Computed values

Crystal  Space group  Functional  Result
tetragonal BrSbZn₂  I4̄2d  r²SCAN+rVV10  field gradient Vzz (Zn) -11.6 ×10²¹ V/m²; field gradient's asymmetry (Zn) 0.25; quadrupole coupling size (Zn) 34.3 MHz; highest NQR line (Zn) 10.2 MHz; field gradient Vzz (Sb) -1.01 ×10²¹ V/m²; field gradient's asymmetry (Sb) 0.00
trigonal BaF₆ScTl  P312  r2SCAN  electron effective mass 1.10 m_e
orthorhombic BrCl₄Pa  Pnnm  r²SCAN+rVV10  volume 35.9 Å³/atom
orthorhombic As₄CaSr₅  Immm  r²SCAN+rVV10  electrons per atom (filled shells, As 4s) 1.8; band centre from the Fermi level (filled shells, As 4s) -9.86 eV; electrons per atom (filled shells, As 4p) 4.9; band centre from the Fermi level (filled shells, As 4p) -1.79 eV
monoclinic Cu₇La₂Zn₃  P2/m  r2SCAN  states at the Fermi level 0.55 per eV per atom
monoclinic AcCe₂Rb₃Te₆  C2/m  r²SCAN+rVV10  magnetic moment 0.00 μB/atom
hexagonal In₃IrSc₃Si₂  P6̄2m  r2SCAN  colour CIELAB (L*) 74; colour CIELAB (a*) 5; colour CIELAB (b*) -5; colour CIELAB (C*) 7
orthorhombic Cu₂Ti  Cmcm  r2SCAN  largest spin moment within a sphere 0.56 μB
monoclinic Bi₂CuO₇S  C2/c  HSE06  sizes of the largest moments within atomic spheres (Cu) 0.74 μB; sizes of the largest moments within atomic spheres (O) 0.11 μB
orthorhombic AgAu₃Ba₂  Fmmm  r2SCAN  unscreened plasma energy of free electrons 3.95 eV; least unscreened plasma energy over polarisations 3.15 eV; lowest plasmon 7.31 eV; plasmonic quality −ε1/ε2 at 633 nm 0.27; sunlight absorbed by an opaque piece 51 %; daylight through a 10 nm film 41 %
SrZr2Pt2  I4/mmm  r2SCAN  wavelength (dip in reflectance) 660 nm; reflectance (dip in reflectance) 40 %
monoclinic AsPtTe₂Y₄  P2/m  r²SCAN+rVV10  mean interband ε2 from 800 to 2500 nm 13